First-principles data

With DFT (PBEsol), we obtain for trigonal Ge2O5Y2 in P-3m1, #164 a calculated band gap of 0.51 eV. Calculations on tetragonal Ge2N4Si in I-42d, #122 ([100] axis strained by +3%, remaining dimensions unchanged) with HSE06@PBE yield a calculated band gap of 3.41 eV. Calculations on orthorhombic IrNiSi2 in Pmm2, #25 (-1% (001) biaxial strain) with DFT (PBEsol) yield a calculated band gap of 0.00 eV. With DFT (PBEsol), we obtain for hexagonal Hg3Li in P63/mmc, #194 a calculated band gap of 0.00 eV. When Hg3Li (P63/mmc) is measured, the band gap is 0 eV (DO_19, a metal, no gap).